Q: What does rev-vdW-DF2 give for CH₃CN on Ni(111)?
A: The minimum bond length from adsorbed-species carbon to surface nickel is 2.02 Å, the minimum bond length from adsorbed-species nitrogen to surface nickel is 1.87 Å, the internal C-H bond length of the adsorbate is 1.10 Å, the r(C–C) within the adsorbate is 1.51 Å and the internal C-N bond length of the adsorbate is 1.32 Å.